Computed values

## isolated neutral H–Ga diatomic system, collision treated classically, repulsive wall only, lowest state found, as a function of relative translational energy
scalar-relativistic LDA results
remark: not checked against measurements
momentum-transfer cross section (at 100 eV): 0.803 Å²
momentum-transfer cross section (at 300 eV): 0.359 Å²
momentum-transfer cross section (at 1000 eV): 0.130 Å²
momentum-transfer cross section (at 3000 eV): 0.0403 Å²

## an isolated pair of neutral Mn and Ag atoms, lowest electronic state found, classical scattering by the repulsive part of the potential, by centre-of-mass energy
scalar-relativistic MP2 results
remark: not checked against measurements
momentum-transfer cross section (at 100 eV): 4.07 Å²
momentum-transfer cross section (at 300 eV): 2.50 Å²
momentum-transfer cross section (at 1000 eV): 1.39 Å²
momentum-transfer cross section (at 3000 eV): 0.745 Å²